DFT results

compound, symmetry, functional, remark, formation energy [eV/atom], measured
ZnLa2VO6 (zinc lanthanum vanadium oxide), #148, r²SCAN, -, -3.0, -
ZnCd2Te3 (zinc cadmium telluride), #36, PET-MAD-S 1.6+D3(BJ) (machine-learned potential), -, -0.5, -
Li2PdO3 (lithium palladium oxide), #12, r²SCAN, -, -1.4, -
CaBiO2I, I4mm, GGA-PBEsol, -, -1.9, -
ordered PtS1.5Te0.5, #156, r²SCAN+D3(BJ), -, -0.4, -
CdSnAs2 (cadmium tin arsenide), #115, HSE, doubtful: it includes the strain energy of another functional's geometry, -0.2, CdSnAs2 (I-42d): formation enthalpy = -60.7 kJ/mol
Bi1 Ge2 Sb1 Se6, #146, r²SCAN+rVV10, -, -0.3, -
CsRb2TlCl6 (cesium rubidium thallium chloride), #146, LDA, -, -1.6, -